{"compound": "La5InSe8", "space_group": "I-4", "method": "r2SCAN+rVV10", "in-plane (ab) hole effective mass [m_e]": 0.62, "hole mass parallel to the c-axis [m_e]": 1.4}
{"compound": "CsNa2BS3", "space_group": "Pmmn", "method": "r2SCAN+rVV10", "mh* (∥ a) [m_e]": 0.76, "hole mass parallel to the c-axis [m_e]": 1.1, "hole effective mass along b [m_e]": 9.7}
{"compound": "CdSbAsO6", "space_group": "P-31c", "method": "r2SCAN", "in-plane (ab) hole effective mass [m_e]": 12, "hole mass parallel to the c-axis [m_e]": 3.6}
{"compound": "ZnSn2F6", "space_group": "C2/m", "method": "r2SCAN+rVV10", "m* of holes at 2° from the c-axis [m_e]": 3.2, "hole effective mass at 2° from the a* axis [m_e]": 5.4, "hole effective mass along b [m_e]": 7.6}
{"compound": "C8H8O3S", "space_group": "P21/c", "method": "r2SCAN+rVV10", "hole mass 12° off [10−1] [m_e]": 18, "hole effective mass along b [m_e]": 22}
{"compound": "Cs2PdPo2", "space_group": "Immm", "method": "r2SCAN+rVV10", "hole effective mass along b [m_e]": 0.23, "mh* (∥ a) [m_e]": 1.5, "hole mass parallel to the c-axis [m_e]": 4.1}
{"compound": "Ru(HF2)F3", "space_group": "C2/c", "method": "r2SCAN+rVV10", "hole mass parallel to the c-axis [m_e]": 2.7, "hole effective mass along b [m_e]": 20}
{"compound": "HgCoNpO6", "space_group": "P-31c", "method": "r2SCAN+U", "in-plane (ab) hole effective mass [m_e]": 2.1, "hole mass parallel to the c-axis [m_e]": 1.4}
{"compound": "GaTe", "space_group": "C2/m", "method": "r2SCAN+rVV10", "hole effective mass at 10° from the a* axis [m_e]": 0.18, "m* of holes at 10° from the c-axis [m_e]": 0.88, "hole effective mass along b [m_e]": 1.7, "measured": "GaTe (monoclinic, C2/m): hole mass = 1.34 m_e"}
{"compound": "Li2AgPaS4", "space_group": "P2/m", "method": "r2SCAN", "hole mass 17° off [10−1] [m_e]": 0.29, "hole mass 15° off [101] [m_e]": 0.96, "hole effective mass along b [m_e]": 1.3}
{"compound": "ZrS2", "space_group": "R-3m", "method": "r2SCAN+rVV10", "in-plane (ab) hole effective mass [m_e]": 2.5, "hole mass parallel to the c-axis [m_e]": 0.39}
{"compound": "HgNp2I6", "space_group": "P-31m", "method": "r2SCAN+rVV10", "in-plane (ab) hole effective mass [m_e]": 0.89, "hole mass parallel to the c-axis [m_e]": 0.82}